When rhombohedral C21H30AgF6Sb (R3, no. 146) is calculated with r²SCAN+rVV10 shifted to the HSE06 gap, the ordinary refractive index at 589 nm is 1.72 and the c-axis refractive index at 589 nm is 1.63. When orthorhombic cesium auride (CsAu) (Cmcm, no. 63) is calculated with r²SCAN shifted to the HSE06 gap, the refractive index n along [100] at λ = 589 nm is 2.47, the n (E ∥ b, λ = 589 nm) is 2.59 and the c-axis refractive index at 589 nm is 3.75. We ran r²SCAN+rVV10 shifted to the HSE06 gap on orthorhombic Li2Tl2GeTe4 (Fmm2, no. 42) and found that its refractive index n along [100] at λ = 589 nm is 4.05, its n (E ∥ b, λ = 589 nm) is 3.86 and its c-axis refractive index at 589 nm is 4.08. When SrTiV2O8 (P-3m1) is calculated with r²SCAN shifted to the HSE06 gap, the ordinary refractive index at 589 nm is 2.13 and the c-axis refractive index at 589 nm is 2.18.